At the MS1 level, chromium at the lead position (Cr_Pb) (6-fold site) in Pb3O4 (P4_2/mbc) (site fraction 1/12) (remark: doubtful: it includes the strain energy of another functional's geometry) shows a substitution energy E_sub of -2.9 eV.

At the r2SCAN meta-GGA level, lead at the niobium position (Pb_Nb) in NbMoN (P3m1) (site fraction 1/9) shows a substitution energy E_sub of 3.6 eV.

According to BEEF-vdW, silver at the palladium position (Ag_Pd) in PdCuZn2 (P4/mmm) (site fraction 1/8) has a substitution energy E_sub of 1.2 eV.

At the DFT (PBEsol) level, rhenium at the manganese position (Re_Mn) in phi-Mn3Al10 (site fraction 1/6) shows a substitution energy E_sub of 0.2 eV.